Simulation summary

crystal, symmetry, case, functional, remark, result
product complex of the gas-phase reaction CoCp(CO)2 + Si(NH2)4 → Co(NHSi(NH2)3)(CO)2 + CpH, -, singlet; second reactant: a molecular model of an amino group; surface modeled: silicon nitride, PBE0-D3(BJ)//ωB97X-D3(BJ), not checked against measurements, enthalpy at 298 K relative to the separated reactants 78.1 kJ/mol
CH2NH on the Sc/Si-terminated ScSi(010) surface (c < a < b setting), -, -, rev-vdW-DF2, this method missed its lab check, "adsorption energy (negative if bound) -1.75 eV; formation energy (against CH4(g), NH3(g) and H2(g)) 0.66 eV"
[Co(H2O)6]^2+ + C3H4N2 <=> [Co(C3H4N2)(H2O)5]^2+ + H2O (aqueous), -, "ligand, in any protonation state: imidazole", PBE0-D3(BJ)/SMD//B3LYP-D4 with 12 explicit outer waters, the same calculation in ωB97M-V/SMD missed its lab check; the method's mean absolute error on like measurements is 2.2 log units, log10 of the binding constant at 25 °C 4.6
reaction NbH3Cp2(g) + 2 SiH4(g) → NbSi2(s) + 5 C2H2(g) + 11/2 H2(g), -, -, rev-vdW-DF2, "this method missed its lab check, putting depositions too far uphill", electronic reaction energy 9.69 eV; reaction free energy with each gas at 1 bar (200 °C) 3.93 eV; reaction free energy with each gas at 1 bar (300 °C) 2.86 eV; reaction free energy with each gas at 1 bar (400 °C) 1.77 eV
"clean Si(001)-2×1, with its top layer of Sb", -, "reaction C (adatom) + Sb (top layer) → C (top layer) + Sb (adatom) (incorporation of an adatom), 2.36 nm² cell", rev-vdW-DF2//r2SCAN+rVV10, not checked against measurements; a structure isn't fully relaxed; includes a rearrangement of the surface; its electronic state is in doubt, incorporation energy (negative if favourable) -2.00 eV
"Si(100)-(2×1), with one Cl on each dimer atom, after replacing 1.7 Cl per nm² by F", -, 1.18 nm² cell, RPBE//r2SCAN+rVV10, r2SCAN+rVV10 missed its lab check on level shifts, shift of the vacuum level from the unmodified surface (against the potential deep in the slab) 0.11 eV
4H-SiC, P63mc, "P on Si's site next to interstitial C, 4H polytype, charge -1, C1 but nearly Cs symmetry, local vibrational mode: the 3rd highest of 3, in a phonon gap", r2SCAN, "its lab check passed, but had no case like this", harmonic wavenumber 659 cm-1; harmonic wavenumber (¹³C in place of ¹²C at the defect's C) 657 cm-1; harmonic wavenumber (¹³C in place of ¹²C at a C 1.83 Å from the defect's P) 654 cm-1
"Hf(NEt2)4 adsorbed on Ru(0001), with a full layer of H in fcc hollows", -, associative (non-dissociative) adsorption at 0.63 nm⁻², r2SCAN+rVV10, "not checked against measurements; at best metastable, as a reacted form is lower in r2SCAN+rVV10", adsorption energy (negative if bound) -1.33 eV
Hf2Si2O5N2 in non-crystalline form, -, "reaction Hf-N + H2O → Hf-OH + H-N of one molecule with one Hf-N bond, at one 2.17 Å bond picked as typical, with the attacked Hf bonded to 3 N and 5 O, and the leaving N to 1 Si and 3 Hf at angles of 90°, 109° and 125° to the bond", r2SCAN on r2SCAN+rVV10 geometries, the same calculation in r2SCAN+rVV10 missed its lab check on reaction energies; a learned potential made the glass; other bonds change too; the search is unsure in glasses with a metal; the attacked bond doesn't fully break, "reaction energy (from the free gas and the empty glass, negative if favourable) 0.55 eV"
"unsaturated bond on a Ge atom bonded to three other Ge atoms, close to the interface of GeO2 on Ge(001)", -, "1.5 Å into the Ge from interface 2, total charge 0, reaction: Ge• + H2 → Ge-H + H", RPBE, "one path at one site in one model; the released atom ends up bonded, not free; not checked against measurements", energy of the transition state relative to the neutral dangling bond alone and H2 in the gas 1.34 eV; reaction energy from separated reactants to separated products 1.79 eV
"half-monolayer (2×1)-O structure on Mo(110), with O in threefold-coordinated hollows, after adsorbing Cl at an areal density of 14.3 × 10¹⁴ cm⁻²", -, "removal of one surface atom as MoCl2(g), surface area of 1.12 nm² per cell", r2SCAN+rVV10, "not checked against measurements; a rebuilt layer, which a real surface needn't reach; an upper bound", "removal energy (at the easiest site found, with any ligands taken from the surface) 3.27 eV"
pristine surface of amorphous InGaZnO4, -, "surface Zn atom (bonded to 3 O, and to N of the adsorbate; 1.5 Å below the adsorbate-free surface's top heavy atom) beside intact adsorbed Ti(NMe2)4, adsorbed at an areal density of 0.86/nm²", HSE06 ΔSCF on r2SCAN+rVV10 geometries, "its lab check passed, but had no case like this; one small patch, and a learned potential made the glass; its calibration, in a metal, may not carry over; at best metastable, as a reacted form is lower", "core-level Zn 2p3/2 binding energy (from the vacuum level of the adsorbate-free surface, calibrated to one measured line) 1027.19 eV"
Ge–Te bond cleavage in GeH2(OH)-TeGeH3 (a cluster model of GeTe) by HBr in aqueous solution, -, "1 M pre-complexed etchant, +3 explicit H2O, direct reaction, no adduct formed", ωB97M-V/C-PCM//B3LYP-D4, this method missed its lab check; the change with temperature is unreliable; the vibrations don't confirm a saddle, "log10 of the Eyring rate per bond in s⁻¹ (80 °C, 1 mol/L of preassociated etchant) 0.9"
α-cristobalite SiO2(101) slab with single (Q3) silanols at a coverage of 4.9 nm⁻², -, "N atom (in C9H22N3, which has no bond to the surface; bonded to H and 2 C; donating an H bond to O) of reacted N,N'-diisopropyl-N'',N''-dimethylguanidine (turned into C9H22N3 (with H from the slab, with no bond to the surface)), adsorbed at an areal density of 0.61/nm²", r2SCAN ΔSCF on r2SCAN+rVV10 geometries, not checked against measurements; other products may be lower, core-level N 1s binding-energy shift (relative to N bonded to H and 2 C in gaseous Hguan) 0.59 eV; initial-state part of the N 1s shift (relative to N bonded to H and 2 C in gaseous Hguan) 1.46 eV; final-state (screening) part of the N 1s shift (relative to N bonded to H and 2 C in gaseous Hguan) -0.87 eV
"a-Si2N2O surface (1.7 NH2 nm⁻², 3.4 OH nm⁻², 3.4 NH nm⁻²)", -, "band of the antisymmetric N-H stretch of NH2 bonded to Si (2 modes per cell), in-plane cell area of 1.2 nm²", r2SCAN+rVV10, "not checked against measurements; one small patch, and a learned potential made the glass", "infrared intensity (per cell, field normal to the surface) 4.8 km/mol"
p(2×2) asymmetric-dimer reconstruction of clean Ge(100), -, "surface Ge atom (bonded to 3 Ge, and to As of the adsorbate; 0.4 Å below the adsorbate-free surface's top heavy atom) beside reacted AsH3 (split into AsH2 (on Ge) and H (on Ge)), adsorbed at an areal density of 0.78/nm²", r2SCAN on r2SCAN+rVV10 geometries, other products may be lower, "Bader charge of Ge (ground state) 0.07 e; Bader charge of Ge (with the core hole, counting its charge) -0.28 e"